{"formula": "MgAgInTe₃", "sg": "P1, no. 1", "xc": "DFT (PBEsol)", "average volume per atom [Å^3/atom]": 33}
{"formula": "K₃AlO₃", "sg": "C2/m, no. 12", "case": "point defect Cd_Al, site fraction 1/4", "xc": "DFT (PBEsol)", "net magnetic moment of the simulation cell (spin only) [Bohr magnetons]": 1, "maximum spin magnetic moment on a single atom [Bohr magnetons]": 0.274}
{"formula": "Zr₄RuAlC₂", "sg": "P6̄m2, no. 187", "xc": "DFT (PBEsol)", "elastic tensor component C33 [GPa]": 261.0, "elastic tensor component C44 [GPa]": 77.51, "polycrystalline Poisson's ratio ν (Hill average)": 0.265, "longitudinal sound velocity vl (polycrystalline) [km s⁻¹]": 6.327, "polycrystalline shear wave velocity [km s⁻¹]": 3.576, "Debye temperature from elastic constants [K]": 469.4}
{"formula": "Sc5ZrP6", "sg": "C2/m", "case": "(010) surface, 5.6 Å film", "xc": "r2SCAN+SOC", "work function [eV]": 3.9}